DFT results

Crystal & Symmetry & System & Functional & Electron affinity (EA) [eV] & expt. \\
\hline
TiNa2O3 & - & (001)-oriented slab, roughly 8 angstroms thick & MGGAC & 1.34 & - \\
Cd3Hg2SeTe4 & Imm2 & (100) surface, 9.1 Å film & DFT-HSE06 & 3.97 & - \\
tellurium (Te) & P3121, trigonal & (0001) slab, thickness t = 6.0 Å & PBEsol+D3(BJ) & 5.57 & Te (P3121): electron affinity 4.44 eV (298 K) \\
aluminum monoxycarbide (Al2CO) & I-42d, tetragonal & (110) slab, thickness t = 7.8 Å & rVV10 & 4.07 & - \\
ZnCu2SiS3Se & Cm, monoclinic & (010) slab, thickness t = 3.7 Å & r²SCAN+D3(BJ) & 3.38 & - \\
FeMgF4 & C2/c, monoclinic & (001) slab, thickness t = 7.1 Å & r²SCAN+rVV10 & 3.86 & - \\
Al2Ga2NP3 & R3m, rhombohedral & (11-20) slab, thickness t = 5.5 Å & DFT (LDA) & 4.85 & - \\
Ca2MgO3 & Immm & (001) surface, 14.6 Å film & HSEsol & 0.92 & - \\